* Si (Fd-3m), Zr on Si's site at the perfect 60° dislocation, Burgers vector 1/2⟨110⟩, line along ⟨110⟩, glide plane (111), core structure: glide set, with a 5/7 ring and its core atoms paired along the line, one defect per 15.4 Å of line: r2SCAN meta-GGA distance from Zr to its nearest atom (at the core, charge 0) 2.57 Å, Löwdin charge of Zr (at the core, charge 0) 0.45 e, distance of its best site from the core's centre (charge 0) 0.6 Å, excess Voronoi volume of its best site in the clean core (charge 0) 1.1 %
* interstitial Zr impurity in hydrogenated silicon nitride dielectric (amorphous SiN:H, [H] = 20 at.%), in the 0 charge state, mean over the most stable site of each cell: r2SCAN meta-GGA (remark: this method missed its lab check; the glass is a bond-switching model; the guest binds to a flaw of the glass in some cells) distance from Zr to its nearest atom 1.83 Å